DFT results

MoFeGaC (space group P3̄m1, trigonal) by r2SCAN meta-GGA => resistivity times mean free path along worst axis 83.4 ×10⁻¹⁶ Ω m²
La₄Pt₃Ga (space group Pmm2, orthorhombic) by r2SCAN meta-GGA => resistivity times mean free path along worst axis 34.8 ×10⁻¹⁶ Ω m²